Computed values

monoclinic PtIrGeSi (space group Pm, #6) was studied in GGA-PBE, where its lattice parameter a equals 5.541 Å, its lattice parameter b equals 3.639 Å, its unit-cell parameter c equals 6.213 Å, its crystallographic density Dx equals 12.94 g/cm3, its avg. NN distance rNN equals 2.439 Å and its conventional unit cell angle β equals 90.04 °.